CrRbSe₂ (R-3m), moments alternating up-down-up-down by PBEsol+U -> magnetic moment 0.00 μB per atom